Computed values

Calculations on ScAlCO (P63mc, No. 186) (wavelength: 2090) with at 2090 nm, r2SCAN carried to HSE06's gap by Miller's rule yield a highest phase-matchable effective SHG coefficient at 2090 nm of 5.24 pm/V, a phase-matched figure of merit d_eff²/n³ at 2090 nm of 1.55 pm²/V², a powder d_eff (λ = 2090 nm) of 12.27 pm/V and a maximum second-order NLO coefficient d with the second harmonic co-polarized with the 2090 nm pump of 21.37 pm/V.